Computed values

Q: What does TASK give for Ga3O3(AsO4) (space group R3m)?
A: The calculated excess of the least direct gap over the band gap in TASK is 0.08 eV.

Q: What does TASK give for monoclinic RbLiZn₃O₄ (space group No. 8)?
A: The calculated excess of the least direct gap over the band gap in TASK is 0.00 eV.

Task: estimate the TASK result for orthorhombic Mg₂InAsN₄ (space group No. 31).
Answer: calculated excess of the least direct gap over the band gap in TASK 0.02 eV

Q: What does TASK give for tetragonal CdInAlSe₄ (space group No. 82)?
A: The calculated excess of the least direct gap over the band gap in TASK is 0.00 eV.

Task: estimate the TASK result for Rb3BP2 (space group C2/c).
Answer: calculated excess of the least direct gap over the band gap in TASK 0.04 eV

Task: estimate the TASK result for rhombohedral ZnAlSbS (space group No. 160).
Answer: calculated excess of the least direct gap over the band gap in TASK 0.00 eV

Q: What does TASK give for CaFe2O4-type SrIn₂O₄?
A: The calculated excess of the least direct gap over the band gap in TASK is 0.06 eV.

Task: estimate the TASK result for tetragonal AgCd₂AlSe₄ (space group No. 121).
Answer: calculated excess of the least direct gap over the band gap in TASK 0.00 eV